Ta3Mo2Rh (space group Cmmm), (010) surface, 6.7 Å film
functional: HSE06
density of states within about 0.2 eV of the Fermi level: 0.666 states/eV per atom

Mg-Ni-Au compound Mg4NiAu2 (space group R-3m, No. 166), (10-10) facet, 6.4 Å thick layer
functional: r2SCAN+rVV10
density of states within about 0.2 eV of the Fermi level: 0.429 states/eV per atom

Al2C (aluminum carbide) (space group P-3m1, No. 164), (11-20) facet, 7.7 Å thick layer
functional: PBEsol
density of states within about 0.2 eV of the Fermi level: 0.185 states/eV per atom

In-Au-Cu-Bi compound InAuCuBi (space group P3m1, No. 156)
functional: r2SCAN+SOC
density of states within about 0.2 eV of the Fermi level: 0.336 states/eV per atom
mean Fermi velocity: 8.939 10⁵ m/s

Hf4CoP (hafnium cobalt phosphide) (space group P4/mcc, No. 124), (101) facet, 8.1 Å thick layer
functional: HSE06
density of states within about 0.2 eV of the Fermi level: 0.540 states/eV per atom

LaAuIn (space group Pnma), (110) surface, 8.1 Å film
functional: PBEsol
density of states within about 0.2 eV of the Fermi level: 0.630 states/eV per atom

PdPtSb2 (palladium platinum antimonide) (space group P-3m1, No. 164), (10-10) facet, 7.1 Å thick layer
functional: rev-vdW-DF2
density of states within about 0.2 eV of the Fermi level: 0.695 states/eV per atom

La-Rh-Pd compound La2Rh2Pd (space group P4/mbm, No. 127), (101) facet, 3.4 Å thick layer
functional: r2SCAN+SOC
density of states within about 0.2 eV of the Fermi level: 0.482 states/eV per atom

Au-Cu-In compound AuCuIn4 (space group P4/mmm, No. 123)
functional: WC
density of states within about 0.2 eV of the Fermi level: 0.336 states/eV per atom

V-Mn-Co compound VMn2Co (space group Fm-3m, No. 225), (110) facet, 8.0 Å thick layer
functional: LDA
remark: doubtful
density of states within about 0.2 eV of the Fermi level: 0.959 states/eV per atom
spin polarisation near the Fermi level: -22.05 %
largest spin moment on one atom: 2.706 μB

Pd4P (palladium phosphide) (space group I4_1/a, No. 88)
functional: HSE06
density of states within about 0.2 eV of the Fermi level: 0.309 states/eV per atom

VS (space group Pnma), (110) surface, 6.9 Å film
functional: HSE06
density of states within about 0.2 eV of the Fermi level: 0.404 states/eV per atom

Zr-Bi compound ZrBi (space group P4/nmm, No. 129), (001) facet, 12.6 Å thick layer
functional: SG4
density of states within about 0.2 eV of the Fermi level: 0.637 states/eV per atom

Ti-Sn compound Ti3Sn (space group Cmcm, No. 63), (010) facet, 15.6 Å thick layer
functional: PBEsol
density of states within about 0.2 eV of the Fermi level: 1.189 states/eV per atom

Cr-Rh compound Cr3Rh7 (space group C2/m, No. 12), (100) facet, 13.2 Å thick layer
functional: vdW-DF-cx
remark: not the ground state
density of states within about 0.2 eV of the Fermi level: 1.238 states/eV per atom
spin polarisation near the Fermi level: 32.51 %
largest spin moment on one atom: 2.863 μB

Sc-Au-Sn compound ScAuSn (space group P6_3mc, No. 186), (10-10) facet, 7.8 Å thick layer
functional: PBEsol
density of states within about 0.2 eV of the Fermi level: 0.681 states/eV per atom

Mg-Zr-Ti compound MgZr3Ti2 (space group P4/mmm, No. 123)
functional: rMS-RPBEl
density of states within about 0.2 eV of the Fermi level: 1.075 states/eV per atom

Ag-Cu compound Ag8Cu (space group P-1, No. 2)
functional: r2SCAN+D3(BJ)-ATM
density of states within about 0.2 eV of the Fermi level: 0.244 states/eV per atom

Nb8Ge (niobium germanide) (space group Fmmm, No. 69), (100) facet, 9.2 Å thick layer
functional: r2SCAN+rVV10
density of states within about 0.2 eV of the Fermi level: 1.058 states/eV per atom

Ba2CaCu2ZnO6 (space group P4/mmm), (101) surface, 11.0 Å film
functional: HSE12s
density of states within about 0.2 eV of the Fermi level: 0.080 states/eV per atom

LaZr8 (space group I4/mmm)
functional: HSE06
density of states within about 0.2 eV of the Fermi level: 1.099 states/eV per atom

Ca-La-Zn compound CaLa2Zn (space group Immm, No. 71), (001) facet, 6.1 Å thick layer
functional: HSEsol+SOC
remark: doubtful
density of states within about 0.2 eV of the Fermi level: 1.379 states/eV per atom

Au2CuSn3 (space group Cmcm), (110) surface, 8.3 Å film
functional: r2SCAN+SOC
density of states within about 0.2 eV of the Fermi level: 0.426 states/eV per atom

Fe6Ge2P (space group P-62m, No. 189), (10-10) facet, 16.4 Å thick layer
functional: r2SCAN
density of states within about 0.2 eV of the Fermi level: 0.490 states/eV per atom
spin polarisation near the Fermi level: -34.73 %
largest spin moment on one atom: 2.880 μB